Calculated properties

Calculations on Cu6 adsorbed on single-layer 1T-PtSe2 (lowest-energy structure found, unreacted with the surface) with rev-vdW-DF2 (remark: the same calculation in r2SCAN+rVV10 missed its lab check; rests on an intact structure that is metastable against reacting with the surface) yield a fragmentation energy, N → 3 + 3 atoms, both fragments adsorbed of 1.89 eV.